Calculations on a suspended (10-10)-oriented film, 1.12 nm in thickness, of molybdenum phosphide in P-6m2 (8 atomic layers, unlike faces with the top one P-terminated, with 9.7 O atoms/nm² adsorbed in an ordered layer on the top face, 300 K, current along [0001]) with RPBE on rescaled r²SCAN geometries (remark: not checked against measurements) yield a ballistic conductance per unit width of 6.64 G₀/nm, a ballistic conductance normalised to cross-sectional area of 0.456 ×10¹⁵ S/m², a ballistic conductance per unit area relative to bulk of 0.620, a conductivity normalised by its bulk value at the same constant τ of 0.330 and a ballistic conductance normalised by that of the bare film for the same transport direction of 0.787.